According to DFT-PBEsol, monoclinic Sn3GeSi2 [Cm] (remark: without LO-TO splitting) has a highest zone-center phonon frequency of 369 cm⁻¹.
At the DFT-PBEsol level, orthorhombic Ga3NiMg2 [Cmcm] (remark: without LO-TO splitting) shows a highest zone-center phonon frequency of 272 cm⁻¹.
According to DFT-PBEsol, orthorhombic Sn4CuNiCa2 [Amm2] (remark: without LO-TO splitting) has a highest zone-center phonon frequency of 243 cm⁻¹.
At the rVV10 level, PtTeCl2 [P-1] (remark: without LO-TO splitting) shows a highest zone-center phonon frequency of 255 cm⁻¹.
According to DFT-PBEsol, Hg3Zn2Te5 [R3m] (remark: without LO-TO splitting) has a highest zone-center phonon frequency of 184 cm⁻¹.
According to DFT-PBEsol, RaSrCdSb2 [Cmc21] (remark: without LO-TO splitting) has a highest zone-center phonon frequency of 151 cm⁻¹.
According to SevenNet-0 (machine-learned potential), orthorhombic Pd2Mg5Sr [Immm] (remark: without LO-TO splitting) has a highest zone-center phonon frequency of 279 cm⁻¹.
According to DFT-PBEsol, tetragonal In2ZnLa3 [P4/mmm] (remark: without LO-TO splitting) has a highest zone-center phonon frequency of 119 cm⁻¹.
According to PET-OMat-S+D3(BJ) (machine-learned potential), orthorhombic ordered In0.8Ga0.2P0.8Sb0.2 [Imm2] (remark: without LO-TO splitting) has a highest zone-center phonon frequency of 327 cm⁻¹.
According to DFT-PBEsol, rhombohedral cadmium metastannate [R3c] (remark: without LO-TO splitting) has a highest zone-center phonon frequency of 676 cm⁻¹.
According to PET-OMat-S (machine-learned potential), trigonal Mn4NbZr [P-3m1] (remark: without LO-TO splitting) has a highest zone-center phonon frequency of 301 cm⁻¹.
According to DFT-PBEsol, cubic GaYF6 [Fm-3m] (remark: without LO-TO splitting) has a highest zone-center phonon frequency of 638 cm⁻¹.